Calculated properties

crystal	space group	theory	heat of formation [eV/atom]
yttrium manganese silicide YMnSi	P4/nmm, tetragonal	r²SCAN	-0.7